Computed values

Within LAK, Rb2CaSn [Cmcm] (remark: doubtful: it includes the strain energy of another functional's geometry) is found to have a ΔEf of -0.10 eV/atom.
Within TPSS, ZrGe2 [P6_222] (remark: doubtful: it includes the strain energy of another functional's geometry) is found to have a ΔEf of -0.63 eV/atom.
Measurements on MgTiO3 (geikielite, rhombohedral, R-3) find a formation enthalpy of -1573 kJ/mol (298 K). Within DFT (LDA), LiNbO3-type MgTiO3 [R3c] (remark: doubtful: it includes the strain energy of another functional's geometry) is found to have a ΔEf of -3.32 eV/atom.
Within r2SCAN+SOC, ordered In0.2Ga0.2Al0.6Sb [R3m] (remark: doubtful: it includes the strain energy of another functional's geometry) is found to have a ΔEf of -0.24 eV/atom.
Sr4Au2N [I4/mmm] was studied in DFT (r2SCAN), where its ΔEf equals -0.69 eV/atom.
TiCoPtGa [I-4m2] was studied in DFT (LDA) (remark: doubtful: it includes the strain energy of another functional's geometry), where its ΔEf equals -0.72 eV/atom.
Hg3STe2 [Imm2] was studied in r2SCAN+D4, where its ΔEf equals -0.19 eV/atom.
Ti3S5Te [P31m] was studied in BEEF-vdW, where its ΔEf equals -1.24 eV/atom.